Computed values

| crystal | system | theory | remark | change in adsorbate binding energy from the clean surface (positive = weakened, negative = strengthened) [eV] |
|---|---|---|---|---|
| incoming H atom adsorbed on Ru(10-15) with 11.8 H per nm² already on the surface | supercell area of 1.69 nm² | optB88-vdW//rev-vdW-DF2 | the same calculation in rev-vdW-DF2 missed its lab check on clean surfaces; the clean surface's cell may differ in width | 0.40 |